Simulation summary

Be1 O1 (space group P6₃mc, no. 186), inversion domain boundary of the type IDB* on (10-10) | r2SCAN (remark: not checked against measurements) | planar fault energy 215 mJ/m²
NiSi-on-NiSi(111) thermal ALD (Ni/Si-terminated starting surface, Ni(PF₃)₄ pulse, then SiHCl₃ pulse, then H₂ pulse), doses: 10 Pa for 2 s then 100 Pa for 10 s then 100 Pa for 10 s, with 5 s purges | a mean-field microkinetic model on optB88-vdW//rev-vdW-DF2 (worse than guessing on published processes) (remark: this model missed its lab check; no growth of NiSi; that may be false, as this functional puts deposition too far uphill) | net Ni deposition per ALD cycle at 100 °C 0.00 atoms/nm² | net Si deposition per ALD cycle at 100 °C 0.00 atoms/nm² | net Ni deposition per ALD cycle at 200 °C 0.00 atoms/nm² | net Si deposition per ALD cycle at 200 °C 0.00 atoms/nm² | net Ni deposition per ALD cycle at 400 °C 0.00 atoms/nm² | net Si deposition per ALD cycle at 400 °C 0.00 atoms/nm²
Cl-terminated Si(001)-(2×1), neutral S atom on Si's site, surface supercell of 2.36 nm² | rev-vdW-DF2//r²SCAN+rVV10 (remark: r2SCAN+rVV10 missed its lab check) | layer-9-to-layer-3 segregation energy, inter-row position, negative values favour segregation 0.11 eV | ΔE_seg (L9 → L4, trough site between dimer rows), <0 favourable 0.01 eV | E_seg(9→4), site below a dimer row, negative = favourable -0.10 eV | energy change on moving the atom from the ninth to the sixth layer 0.00 eV | segregation energy from the ninth atomic layer to the top atomic layer, with that site's Cl gone to the gas as ½ Cl2 (negative if favourable) 0.45 eV
free-standing (011) slab of monoclinic (P21/c) ZrO₂ with 8 cation layers, each surface carrying 5 added H₂O per 38 Å² | r²SCAN+rVV10 (remark: not checked against measurements) | deviation of the cation interplanar spacing d_1,2 from its bulk value (planes indexed from the surface, averaged over the two film surfaces) 2.8 % | deviation of the cation interplanar spacing d_2,3 from its bulk value (planes indexed from the surface, averaged over the two film surfaces) -1.1 % | deviation of the cation interplanar spacing d_3,4 from its bulk value (planes indexed from the surface, averaged over the two film surfaces) 2.2 % | deviation of the cation interplanar spacing d_4,5 from its bulk value (planes indexed from the surface, averaged over the two film surfaces) -0.7 %
amorphous oxide with a metal composition of In:Ga:Zn = 5:1:3, O atom (neighbours Zn at 1.97 Å (which has 4 O), In at 2.13 Å (5 O), In at 2.22 Å (4 O), In at 2.35 Å (6 O); 2.66 Å from the defect) at an O vacancy (charge 0; the missing O was bonded to 3 In and 1 Ga; nearest metals In at 2.0 Å, In at 2.1 Å, In at 2.3 Å, Ga at 2.6 Å and In at 3.5 Å) | LAK on r²SCAN geometries (remark: such values missed their lab check; a learned potential made the glass; it may ionize in a larger cell) | nuclear quadrupole coupling constant C_Q of ¹⁷O 3.36 MHz | quadrupolar asymmetry parameter ηQ 0.50
HfF₄(100), reaction Hf(SCH3)* + F* + CH3SH(g) → Hf(SCH3)2* + HF(g) at a top Hf atom (originally bonded to 6 F), cell area 1.52 nm² | rev-vdW-DF2//r²SCAN+rVV10 (remark: not checked against measurements; a state may be metastable) | ΔE_rxn for the ligand-uptake step 0.80 eV
supported Ru_3 cluster on the θ-TaN(0001) surface with a complete NH layer in the next N positions, non-reacted adsorption configuration | RPBE (remark: the same calculation in r2SCAN+rVV10 missed its lab check; rests on an intact structure that is metastable against reacting with the surface; an idealized termination) | energy of the heaped or upright form less the flat-lying form -1.68 eV
gaseous BiMe2 | PBE0-D3(BJ) | interatomic distance between the central bismuth atom and the carbon atom of the ligand 2.253 Å | q(Bi) of the central atom, IAO 0.46 e | Bader charge of the central Bi atom 0.62 e
pristine Si–O bond near the a-SiO₂/a-InGaZnO₄ interface (structural model 2), 2.1 Å into the amorphous SiO2 from interface 1, total charge 0, reaction: Si-O + H2 → Si-H + H-O | HSE06 (remark: one path at one site in one model; may include a change elsewhere in the stack; not checked against measurements) | Ea,rev 0.93 eV
Ge(100)-(2×1), with one OH and one H on each dimer, and every OH on the same side of the row, band of the N-C stretch of CH3 bonded to N (mixed with the C-C stretch of CH3 bonded to C; skeletal bend at Hf bonded to three N and O; the lower in wavenumber of 2 such; one mode per cell) at the reacting site after the step O-H* + Hf(NEtMe)4 → O-Hf(NEtMe)3* + HNEtMe, 1.3 nm² cell | rev-vdW-DF2 (remark: the product may have lower forms) | mean bond distance of the stretching bonds 1.458 Å
wurtzite GaN (space group P63mc), Cu on Ga's site, charge -1, spin 1/2, about Cs symmetry, nucleus: N with 3 Ga at 1.90 to 1.91 Å and 1 Cu at 2.05 Å, 2.05 Å from the atom with the most spin | PBEsol on HSE06 geometries (remark: not a gapped ground state in this method) | isotropic ¹⁴N hfcc 3.18 MHz | ¹⁴N anisotropic hyperfine constant b (A∥ = a + 2b) 2.11 MHz | CQ(¹⁴N) -0.97 MHz | N↑ − N↓ in the atom's Voronoi cell 0.054 electrons
indium gallium oxide (amorphous, 3 In per 1 Ga), O atom (bonded to 3 In and 1 Ga; 2.77 Å from the defect) at an O vacancy (charge 0; the missing O was bonded to 4 In; nearest metals In at 1.8 Å, In at 2.2 Å, In at 2.3 Å, In at 2.4 Å and Ga at 3.6 Å) | r2SCAN (remark: not checked against measurements; a learned potential made the glass; with the core hole its sign may differ) | initial-state oxygen 1s core-electron binding energy minus its mean value in the film without defects -0.12 eV | defect-induced initial-state shift in the O 1s binding energy of the same atom -0.33 eV